Calculated properties

r2SCAN gives L12 MgAl₃ an E_form of 0.01 eV/atom.